{"compound": "H-Si(100) (2×1, singly terminated dimer atoms) relative to a-SiO2 at a surface OH coverage of 4.1 nm⁻²", "system": "initial uptake of tricarbonyl(trimethylenemethane)ruthenium with no inhibitor, at 10 Pa precursor", "method": "transition-state theory on r2SCAN+rVV10 (no better than guessing on published processes)", "remark": "this method missed its lab check on sticking probabilities; first steps on ideal surfaces, not a film's selectivity; one patch of a glass that a learned potential made; the limits are for a further step that takes 1 s or no time; the reference surface relaxed to a lower form; the slab has a lower form; this approach missed its lab check on selectivity; uptake on H-terminated Si is rough", "lower limit on log10 of the uptake rate on H-terminated Si normalized to that on SiO2 at 250 °C": -7.7, "lower limit on log10 of the uptake rate on H-terminated Si normalized to that on SiO2 at 350 °C": -6.6, "upper bound on log10 of the ratio of the uptake rate on H-terminated Si to that on SiO2 at 250 °C": -6.2, "upper bound on log10 of the ratio of the uptake rate on H-terminated Si to that on SiO2 at 350 °C": -3.3}